{"formula": "Ca4GeSe5", "sg": "I4", "xc": "DFT (LDA)", "formation enthalpy [eV/atom]": -1.71}
{"formula": "KScTe₂", "sg": "P3̄m1, #164", "xc": "PET-OMAD-S (machine-learned potential)", "formation enthalpy [eV/atom]": -1.24}
{"formula": "Pd₃Se₂", "sg": "R32, #155", "xc": "DFT-r2SCAN", "formation enthalpy [eV/atom]": -0.32}
{"formula": "MgZrRh", "sg": "P4/nmm, #129", "xc": "r²SCAN+SOC", "formation enthalpy [eV/atom]": -0.56}
{"formula": "SrBi₂O₆", "sg": "P3̄1m, #162", "xc": "DFT-r2SCAN", "formation enthalpy [eV/atom]": -1.52}
{"formula": "Hf₅BN₄", "sg": "I4/m, #87", "xc": "DFT-PBEsol", "formation enthalpy [eV/atom]": -1.68}
{"formula": "Sr₂GaNbO₆", "sg": "I4/m, #87", "xc": "DFT-PBEsol", "formation enthalpy [eV/atom]": -2.83}
{"formula": "ordered TiTa₂.₅Nb₀.₅", "sg": "I4/mmm, #139", "xc": "PET-OMAD-S (machine-learned potential)", "formation enthalpy [eV/atom]": 0.03}
{"formula": "Sc3InB4", "sg": "Pmmm", "xc": "DFT-HSE06", "formation enthalpy [eV/atom]": -0.73}
{"formula": "ZrIrAgAl", "sg": "F-43m", "xc": "mBEEF", "formation enthalpy [eV/atom]": -0.61}
{"formula": "Ta₂RhAl₃", "sg": "P6₃/mmc, #194", "xc": "DFT-r2SCAN", "formation enthalpy [eV/atom]": -0.63}
{"formula": "CeOsSi3", "sg": "I4mm", "xc": "DFT-r2SCAN", "formation enthalpy [eV/atom]": -0.67}
{"formula": "CdSi", "sg": "Cmcm, #63", "xc": "DFT-r2SCAN", "formation enthalpy [eV/atom]": 0.28}
{"formula": "Hf2PSe2", "sg": "R-3m", "xc": "DFT (LDA)", "formation enthalpy [eV/atom]": -1.36}
{"formula": "La2CoGa", "sg": "R3m", "xc": "PET-OMat-S (machine-learned potential)", "formation enthalpy [eV/atom]": -0.31}
{"formula": "TaWC", "sg": "Cm, #8", "xc": "DFT-PBEsol", "formation enthalpy [eV/atom]": -0.41}
{"formula": "SrAuSb", "sg": "P6̄m2, #187", "xc": "DFT-HSE06", "formation enthalpy [eV/atom]": -0.97}
{"formula": "D019 Ti₃Ga", "sg": "P6₃/mmc, #194", "xc": "DFT-r2SCAN", "formation enthalpy [eV/atom]": -0.36}
{"formula": "Rb2PdAsP", "sg": "P21/m", "xc": "DFT-r2SCAN", "formation enthalpy [eV/atom]": -0.63}
{"formula": "Pt₃Te₂Se₄", "sg": "Cm, #8", "xc": "DFT-r2SCAN", "remark": "doubtful: it includes the strain energy of another functional's geometry", "formation enthalpy [eV/atom]": -0.42}
{"formula": "CdSnS₂", "sg": "Amm2, #38", "xc": "DFT-r2SCAN", "remark": "doubtful: it includes the strain energy of another functional's geometry", "formation enthalpy [eV/atom]": -0.45}
{"formula": "Sr2CuZn", "sg": "R3m", "xc": "r²SCAN+D3(BJ)", "formation enthalpy [eV/atom]": -0.11}
{"formula": "Ti₃NiPd₂Ge₃", "sg": "Amm2, #38", "xc": "DFT-r2SCAN", "formation enthalpy [eV/atom]": -0.70}
{"formula": "ordered In₀.₅Al₀.₅Sb₀.₁₂₅As₀.₈₇₅", "sg": "R3m, #160", "xc": "DFT-PBEsol", "formation enthalpy [eV/atom]": -0.25}
{"formula": "CsNaS", "sg": "R3̄m, #166", "xc": "DFT-HSE06", "formation enthalpy [eV/atom]": -1.04}
{"formula": "SnIn₂S₂Te₂", "sg": "R3m, #160", "xc": "DFT-r2SCAN", "remark": "doubtful: it includes the strain energy of another functional's geometry", "formation enthalpy [eV/atom]": -0.45}
{"formula": "ordered MgSe₀.₁₂₅S₀.₁₂₅Te₀.₇₅", "sg": "Pm, #6", "xc": "PBEsol+D3(BJ)", "formation enthalpy [eV/atom]": -0.89}
{"formula": "TlAlF₄", "sg": "P4/mmm, #123", "xc": "r²SCAN+SOC", "formation enthalpy [eV/atom]": -3.22}
{"formula": "ZnY₄Se₇", "sg": "Cm, #8", "xc": "DFT-PBEsol", "formation enthalpy [eV/atom]": -1.64}
{"formula": "Hg₃Se₂Te", "sg": "P3m1, #156", "xc": "r²SCAN+SOC", "formation enthalpy [eV/atom]": -0.25}
{"formula": "ordered Hg₀.₅Zn₀.₅Se", "sg": "I4̄2d, #122", "xc": "DFT-PBEsol", "formation enthalpy [eV/atom]": -0.43}
{"formula": "BSi2Sb", "sg": "I-42d", "xc": "DFT-HSE06", "remark": "doubtful: it includes the strain energy of another functional's geometry", "formation enthalpy [eV/atom]": 0.12}